{"compound": "a-In2O3", "system": "In atom (bonded to 6 O at 2.12 to 2.33 Å), defect-free, quenched sample 7", "method": "r²SCAN", "remark": "such values missed their lab check, which had only other elements; a learned potential made the glass", "¹¹⁵In NQCC (C_Q) [MHz]": -233, "asymmetry parameter η of the electric field gradient tensor": 0.42}
{"compound": "amorphous 2:1:3 indium-gallium-zinc oxide", "system": "In atom (bonded to 5 O; to 6 O without the defect; 2.29 Å from the defect) at an O vacancy holding one H (charge +1; as H on metal; the missing O was bonded to 2 In and 2 Zn; nearest metals Zn at 2.0 Å, In at 2.3 Å, In at 2.3 Å, Zn at 3.0 Å and Zn at 3.1 Å)", "method": "HSE06 on r²SCAN geometries", "remark": "such values missed their lab check, which had only other elements; a learned potential made the glass", "¹¹⁵In NQCC (C_Q) [MHz]": -155}
{"compound": "amorphous 10:1:1 indium-gallium-zinc oxide", "system": "In atom (bonded to 5 O; 2.95 Å from the defect) at interstitial H (charge +1; as a hydroxyl; nearest metals Zn at 2.5 Å, In at 2.8 Å, In at 2.9 Å, In at 2.9 Å and In at 3.0 Å)", "method": "LAK on r²SCAN geometries", "remark": "such values missed their lab check, which had only other elements; a learned potential made the glass", "¹¹⁵In NQCC (C_Q) [MHz]": -207}
{"compound": "amorphous 2:3:1 indium-gallium-zinc oxide", "system": "In atom (bonded to 6 O at 2.10 to 2.59 Å), defect-free, quenched sample 3", "method": "HSE06 on r²SCAN geometries", "remark": "such values missed their lab check, which had only other elements; a learned potential made the glass", "¹¹⁵In NQCC (C_Q) [MHz]": -207}
{"compound": "amorphous 1:1:2 indium-gallium-zinc oxide", "system": "In atom (bonded to 6 O at 2.11 to 2.30 Å), defect-free, quenched sample 7", "method": "HSE06 on r²SCAN geometries", "remark": "such values missed their lab check, which had only other elements; a learned potential made the glass; the sign means little, as η is near 1", "¹¹⁵In NQCC (C_Q) [MHz]": 104}
{"compound": "amorphous In-Ga oxide (In:Ga = 1:1)", "system": "In atom (bonded to 5 O at 2.09 to 2.18 Å), defect-free, quenched sample 6", "method": "HSE06 on r²SCAN geometries", "remark": "such values missed their lab check, which had only other elements; a learned potential made the glass", "¹¹⁵In NQCC (C_Q) [MHz]": -126}
{"compound": "amorphous In-Ga oxide (In:Ga = 1:2)", "system": "In atom (bonded to 5 O; 3.93 Å from the defect) at interstitial H (charge -1; as H on metal; nearest metals Ga at 1.6 Å, In at 1.9 Å, Ga at 2.9 Å, Ga at 3.3 Å and In at 3.6 Å)", "method": "LAK on r²SCAN geometries", "remark": "such values missed their lab check, which had only other elements; a learned potential made the glass; usually not the lowest form at this charge", "¹¹⁵In NQCC (C_Q) [MHz]": -223}
{"compound": "non-crystalline In-Ga oxide of metal composition In:Ga = 2:1", "system": "In atom (bonded to 6 O at 2.06 to 2.64 Å), defect-free, quenched sample 7", "method": "HSE06 on r²SCAN geometries", "remark": "such values missed their lab check, which had only other elements; a learned potential made the glass", "¹¹⁵In NQCC (C_Q) [MHz]": 250}